DFT results

Formula  Symmetry  Functional  Result
Zn3Ba2Se5  Cmc21  r2SCAN  crystallographic density D_x 4.92 g/cc; cohesive energy per atom 3.48 eV per atom
Cr2GeO5  I41/amd  r²SCAN+U  net magnetic moment μ 0.00 μB per atom